We ran DFT-PBEsol on AuAg₄CuSn₄ (space group Pm, no. 6) and found that its lattice constant a is 5.921 Å, its lattice constant b is 4.622 Å, its lattice constant c is 7.598 Å and its β of the conventional cell is 96.38 °.
We ran DFT-r2SCAN on Ba2FeTaO6 (space group P4/mmm) (remark: not the ground state) and found that its lattice constant a is 4.029 Å and its lattice constant c is 8.303 Å.
We ran DFT-PBEsol on S substituting for I (site 1 of 2) in Cu4I3Cl (space group P-42m) (under -1% of biaxial strain in the (001) plane (on the ordered crystal's own axes), 16.7% S) and found that its lattice constant a is 5.733 Å, its mean distance from the doped site to its 4 nearest neighbours is 2.184 Å and its change in volume per atom is -3.910 %.
We ran DFT-r2SCAN on rutile tungsten dioxide (space group P4₂/mnm, no. 136) and found that its lattice constant a is 4.966 Å and its lattice constant c is 2.673 Å.
We ran DFT-r2SCAN on the point defect Bi_S (site 8 of 8) in MgZn₃S₄ (space group P3m1, no. 156) (doped with 12.5% bismuth) and found that its lattice constant a is 3.878 Å, its lattice constant c is 26.29 Å, its mean distance from the doped site to its 4 nearest neighbours is 2.695 Å and its change in volume per atom is 5.384 %.
We ran HSE06+D3 on Sb₆STe₈ (space group Cm, no. 8) and found that its lattice constant a is 7.296 Å, its lattice constant b is 12.65 Å, its lattice constant c is 10.51 Å, its density is 6.272 g/cm³, its mean distance to the nearest neighbour is 2.905 Å and its β of the conventional cell is 103.2 °.
When As substituting for P (site 2 of 6) in GaB2P3 (space group Cm) (1 in 12) is calculated with DFT-r2SCAN, the lattice constant a is 17.88 Å, the lattice constant b is 3.407 Å, the lattice constant c is 5.725 Å, the mean distance from the doped site to its 4 nearest neighbours is 2.162 Å and the change in volume per atom is 1.188 %.
As measured, ZnO (F-43m) has a = 4.47 Å (zinc-blende). When ZnO (space group F-43m) is calculated with DFT-r2SCAN, the lattice constant a is 4.563 Å.
We ran DFT-r2SCAN on Mg₆InGa₅ (space group C2/m, no. 12) and found that its lattice constant a is 9.246 Å, its lattice constant b is 12.88 Å and its lattice constant c is 4.322 Å.
We ran DFT-r2SCAN on HfAuCuZn (space group F4̄3m, no. 216) and found that its lattice constant a is 6.343 Å, its density is 13.13 g/cm³, its mean distance to the nearest neighbour is 2.747 Å and its shortest distance between two atoms is 2.747 Å.
When FeCo2Pt (space group P4mm) is calculated with DFT-PBEsol, the lattice constant a is 2.623 Å and the lattice constant c is 6.960 Å.
We ran DFT-HSE06 on Na2GeS3 (space group P21/c) and found that its lattice constant a is 6.937 Å, its lattice constant b is 15.49 Å, its lattice constant c is 5.826 Å and its β of the conventional cell is 113.4 °.
When Mg₃Y₃Pt₂Cu (space group P31m, no. 157) is calculated with DFT-r2SCAN, the lattice constant a is 7.456 Å and the lattice constant c is 3.953 Å.
We ran DFT-r2SCAN on MgVF₆ (space group R3̄, no. 148) and found that its lattice constant a is 5.111 Å and its lattice constant c is 13.29 Å.
We ran DFT-r2SCAN on Cd₅S₂Se₃ (space group I4̄m2, no. 119) and found that its lattice constant a is 4.269 Å and its lattice constant c is 30.07 Å.
We ran DFT-r2SCAN on Ta₄Ir₅Zn (space group P4/mmm, no. 123) and found that its lattice constant a is 2.901 Å and its lattice constant c is 18.33 Å.